First-principles data

With r²SCAN with spin–orbit coupling, we obtain for Cs2MgSn (Cmcm, orthorhombic) a spin-splitting energy ΔE (VB) of 0.00 meV, a valence-band spin-splitting strength αv of 0.00 eV Å, a spin splitting of the conduction band of 0.00 meV and a conduction-band spin-splitting constant α of 0.00 eV Å.

With r²SCAN with spin–orbit coupling, we obtain for KAlTe2 (C2/c) a spin-splitting energy ΔE (VB) of 0.00 meV, a valence-band spin-splitting strength αv of 0.00 eV Å, a spin splitting of the conduction band of 0.00 meV and a conduction-band spin-splitting constant α of 0.00 eV Å.

With r²SCAN with spin–orbit coupling, we obtain for BaO8Si2Te (C2/m, monoclinic) a spin-splitting energy ΔE (VB) of 0.00 meV, a valence-band spin-splitting strength αv of 0.00 eV Å, a spin splitting of the conduction band of 0.00 meV and a conduction-band spin-splitting constant α of 0.00 eV Å.

With r²SCAN with spin–orbit coupling, we obtain for NaP2S6Sb (P21/c, monoclinic) a spin-splitting energy ΔE (VB) of 0.00 meV, a valence-band spin-splitting strength αv of 0.00 eV Å, a spin splitting of the conduction band of 0.00 meV and a conduction-band spin-splitting constant α of 0.00 eV Å.

Calculations on C12H8AgN3O5 (P-1) with r²SCAN with spin–orbit coupling yield a spin-splitting energy ΔE (VB) of 0.00 meV, a valence-band spin-splitting strength αv of 0.00 eV Å, a spin splitting of the conduction band of 0.00 meV and a conduction-band spin-splitting constant α of 0.00 eV Å.

Calculations on Cl8NaRbY2 (P2/m, monoclinic) with r²SCAN with spin–orbit coupling yield a spin-splitting energy ΔE (VB) of 0.00 meV, a valence-band spin-splitting strength αv of 0.00 eV Å, a spin splitting of the conduction band of 0.00 meV and a conduction-band spin-splitting constant α of 0.00 eV Å.

With r²SCAN with spin–orbit coupling, we obtain for AcNaO2 (I41/amd, tetragonal) a spin-splitting energy ΔE (VB) of 0.00 meV, a valence-band spin-splitting strength αv of 0.00 eV Å, a spin splitting of the conduction band of 0.00 meV and a conduction-band spin-splitting constant α of 0.00 eV Å.

Calculations on In3Li4O8Rh (R-3m, rhombohedral) with r²SCAN with spin–orbit coupling yield a spin-splitting energy ΔE (VB) of 0.00 meV, a valence-band spin-splitting strength αv of 0.00 eV Å, a spin splitting of the conduction band of 0.00 meV and a conduction-band spin-splitting constant α of 0.00 eV Å.

Calculations on HgZnS2 (Pnma) with r²SCAN with spin–orbit coupling yield a spin-splitting energy ΔE (VB) of 0.00 meV, a valence-band spin-splitting strength αv of 0.00 eV Å, a spin splitting of the conduction band of 0.00 meV and a conduction-band spin-splitting constant α of 0.00 eV Å.

Calculations on Br3Cl3ORb8 (R-3m, rhombohedral) with r²SCAN with spin–orbit coupling yield a spin-splitting energy ΔE (VB) of 0.00 meV, a valence-band spin-splitting strength αv of 0.00 eV Å, a spin splitting of the conduction band of 0.00 meV and a conduction-band spin-splitting constant α of 0.00 eV Å.

Calculations on MgRb2Sb2Yb (P-4m2, tetragonal) with r²SCAN with spin–orbit coupling yield a spin-splitting energy ΔE (VB) of 30 meV, a spin splitting of the conduction band of 0.00 meV and a conduction-band spin-splitting constant α of 0.08 eV Å.

Calculations on Ag2BaS2Se2Si (Fmm2, orthorhombic) with r²SCAN with spin–orbit coupling yield a spin-splitting energy ΔE (VB) of 0.00 meV, a valence-band spin-splitting strength αv of 0.09 eV Å, a spin splitting of the conduction band of 0.00 meV and a conduction-band spin-splitting constant α of 0.05 eV Å.

With r²SCAN with spin–orbit coupling, we obtain for Na3LaAc2Te6 (C2/m) a spin-splitting energy ΔE (VB) of 0.00 meV, a valence-band spin-splitting strength αv of 0.00 eV Å, a spin splitting of the conduction band of 0.00 meV and a conduction-band spin-splitting constant α of 0.00 eV Å.

With r²SCAN with spin–orbit coupling, we obtain for H6LiN3Sn (P21/c, monoclinic) a spin-splitting energy ΔE (VB) of 0.00 meV, a valence-band spin-splitting strength αv of 0.00 eV Å, a spin splitting of the conduction band of 0.00 meV and a conduction-band spin-splitting constant α of 0.00 eV Å.

With r²SCAN with spin–orbit coupling, we obtain for Zn3ScAlO6 (R3m) a spin-splitting energy ΔE (VB) of 0.00 meV and a spin splitting of the conduction band of 0.00 meV.

Calculations on GaTeI (Pmn21) with r²SCAN with spin–orbit coupling yield a spin-splitting energy ΔE (VB) of 17 meV, a valence-band spin-splitting strength αv of 0.55 eV Å and a spin splitting of the conduction band of 22 meV.

With r²SCAN with spin–orbit coupling, we obtain for layered perovskite rubidium lanthanum tantalate a spin-splitting energy ΔE (VB) of 0.00 meV, a valence-band spin-splitting strength αv of 0.00 eV Å, a spin splitting of the conduction band of 0.00 meV and a conduction-band spin-splitting constant α of 0.00 eV Å.

With r²SCAN with spin–orbit coupling, we obtain for Al3C3Sc (P63/mmc, hexagonal) a spin-splitting energy ΔE (VB) of 0.00 meV, a valence-band spin-splitting strength αv of 0.00 eV Å, a spin splitting of the conduction band of 0.00 meV and a conduction-band spin-splitting constant α of 0.00 eV Å.

With r²SCAN with spin–orbit coupling, we obtain for CaCl6Cu2Rb2 (C2/m, monoclinic) a spin-splitting energy ΔE (VB) of 0.00 meV, a valence-band spin-splitting strength αv of 0.00 eV Å, a spin splitting of the conduction band of 0.00 meV and a conduction-band spin-splitting constant α of 0.00 eV Å.

Calculations on Ac2BaBeS5 (I4/mcm, tetragonal) with r²SCAN with spin–orbit coupling yield a spin-splitting energy ΔE (VB) of 0.00 meV, a valence-band spin-splitting strength αv of 0.00 eV Å, a spin splitting of the conduction band of 0.00 meV and a conduction-band spin-splitting constant α of 0.00 eV Å.

With r²SCAN with spin–orbit coupling, we obtain for β-zirconium nitride iodide a spin-splitting energy ΔE (VB) of 0.00 meV, a valence-band spin-splitting strength αv of 0.00 eV Å, a spin splitting of the conduction band of 0.00 meV and a conduction-band spin-splitting constant α of 0.00 eV Å.

Calculations on C14H6BiClN2O4 (P-1, triclinic) with r²SCAN with spin–orbit coupling yield a spin-splitting energy ΔE (VB) of 0.00 meV, a valence-band spin-splitting strength αv of 0.00 eV Å, a spin splitting of the conduction band of 0.00 meV and a conduction-band spin-splitting constant α of 0.00 eV Å.

Calculations on C35H27N3O2 (C2) with r²SCAN with spin–orbit coupling yield a spin-splitting energy ΔE (VB) of 0.00 meV and a spin splitting of the conduction band of 0.00 meV.

With r²SCAN with spin–orbit coupling, we obtain for C15H20Cl2N2Ru (P-1, triclinic) a spin-splitting energy ΔE (VB) of 0.00 meV, a valence-band spin-splitting strength αv of 0.00 eV Å, a spin splitting of the conduction band of 0.00 meV and a conduction-band spin-splitting constant α of 0.00 eV Å.

Calculations on Ba4OF6 (P42/nmc) with r²SCAN with spin–orbit coupling yield a spin-splitting energy ΔE (VB) of 0.00 meV, a valence-band spin-splitting strength αv of 0.00 eV Å, a spin splitting of the conduction band of 0.00 meV and a conduction-band spin-splitting constant α of 0.00 eV Å.

With r²SCAN with spin–orbit coupling, we obtain for C8H16N6O6S2 (P-1, triclinic) a spin-splitting energy ΔE (VB) of 0.00 meV, a valence-band spin-splitting strength αv of 0.00 eV Å, a spin splitting of the conduction band of 0.00 meV and a conduction-band spin-splitting constant α of 0.00 eV Å.

Calculations on K3Sc2RhO6 (C2/m) with r²SCAN with spin–orbit coupling yield a spin-splitting energy ΔE (VB) of 0.00 meV, a valence-band spin-splitting strength αv of 0.00 eV Å, a spin splitting of the conduction band of 0.00 meV and a conduction-band spin-splitting constant α of 0.00 eV Å.

Calculations on Se4SiZn2 (I-42m, tetragonal) with r²SCAN with spin–orbit coupling yield a spin-splitting energy ΔE (VB) of 5 meV, a valence-band spin-splitting strength αv of 0.15 eV Å and a spin splitting of the conduction band of 0.00 meV.

Calculations on CaGa6Te10 (C2, monoclinic) with r²SCAN with spin–orbit coupling yield a spin-splitting energy ΔE (VB) of 0.00 meV, a valence-band spin-splitting strength αv of 0.24 eV Å and a spin splitting of the conduction band of 74 meV.

With r²SCAN with spin–orbit coupling, we obtain for hungchaoite (MgB4O5(OH)4·7H2O) a spin-splitting energy ΔE (VB) of 0.00 meV, a valence-band spin-splitting strength αv of 0.00 eV Å, a spin splitting of the conduction band of 0.00 meV and a conduction-band spin-splitting constant α of 0.00 eV Å.

With r²SCAN with spin–orbit coupling, we obtain for Ga2SnBr6 (R3) a spin-splitting energy ΔE (VB) of 0.00 meV and a spin splitting of the conduction band of 170 meV.

Calculations on Nb2O11P2Sr (R-3m, rhombohedral) with r²SCAN with spin–orbit coupling yield a spin-splitting energy ΔE (VB) of 0.00 meV, a valence-band spin-splitting strength αv of 0.00 eV Å, a spin splitting of the conduction band of 0.00 meV and a conduction-band spin-splitting constant α of 0.00 eV Å.